Simulation summary

compound & symmetry & functional & result \\
\hline
Na5OI2Br & Immm & r2SCAN+rVV10 & shortest Na–O bond length 2.25 angstrom; shortest Na–I bond length 3.12 angstrom; shortest Na–Br bond length 3.34 angstrom \\
RbCuUS$_{4}$ & P-1 & r2SCAN meta-GGA & nearest-neighbour S–S distance 2.17 angstrom; shortest Cu–S bond length 2.21 angstrom; shortest U–S bond length 2.54 angstrom; shortest Rb–S bond length 3.19 angstrom \\
NiSeO$_{2}$ & P1 & r2SCAN+U & shortest Se–O bond length 1.67 angstrom; shortest Ni–O bond length 1.94 angstrom \\
Mg$_{2}$IrAu & P4/mmm & r2SCAN meta-GGA & shortest Mg–Au bond length 2.74 angstrom; shortest Mg–Ir bond length 2.74 angstrom \\
CoPtGe2 & P21/m & r2SCAN meta-GGA & shortest Co–Ge bond length 2.31 angstrom; shortest Pt–Ge bond length 2.50 angstrom \\
RbAu$_{4}$Ga$_{4}$ & I4/m & r2SCAN meta-GGA & shortest Au–Ga bond length 2.59 angstrom; shortest Rb–Au bond length 3.40 angstrom \\
HfVAu$_{4}$ & P4/mmm & r2SCAN meta-GGA & nearest-neighbour Au–Au distance 2.77 angstrom; shortest V–Au bond length 2.84 angstrom; shortest Hf–Au bond length 2.88 angstrom \\
Zr$_{6}$RuZn & I4/mmm & r2SCAN meta-GGA & shortest Zr–Ru bond length 2.86 angstrom; shortest Zr–Zn bond length 2.86 angstrom; nearest-neighbour Zr–Zr distance 3.15 angstrom \\
Mg$_{6}$ZrSn & Amm2 & r2SCAN meta-GGA & nearest-neighbour Mg–Mg distance 2.97 angstrom; shortest Zr–Sn bond length 3.07 angstrom \\
CsIF$_{2}$ & P6$_{3}$/mmc & r2SCAN meta-GGA & shortest I–F bond length 2.10 angstrom; shortest Cs–F bond length 3.03 angstrom \\
NdCl3·6H2O & P2/c, #13 & r2SCAN+rVV10 & shortest O–H bond length 0.97 angstrom; shortest H–Cl bond length 2.12 angstrom; shortest Nd–O bond length 2.43 angstrom \\
FrBCl4 & Pmn21 & r2SCAN+rVV10 & shortest B–Cl bond length 1.86 angstrom; shortest Fr–Cl bond length 3.44 angstrom \\